Computed values

When W (Pm-3n) (+1% uniaxial strain along [110], other dimensions held) is calculated with optB88-vdW, the density of states within about 0.2 eV of the Fermi level is 0.322 states/eV per atom. We ran GGA-PBEsol on AgSnSb2 (Cmmm) and found that its formation energy is 0.1 eV per atom. When Ag3NO3Se (R3c) is calculated with MACE-MPA-0 (machine-learned potential), the formation energy is -0.1 eV per atom. When CoMn3B2 (Fmm2) (on the lattice of PdMn3B2) is calculated with r²SCAN (remark: without LO-TO splitting), the highest zone-center phonon frequency is 497 cm⁻¹.